Computed values

| Compound | Space group | System | Functional | Remark | Formation energy [eV] |
|---|---|---|---|---|---|
| HfZrC2 | R-3m | neutral Zr vacancy, 28-atom cell, from the pure elements | DFT (PBE) | doubtful: it includes the strain energy of another functional's geometry | 9.17 |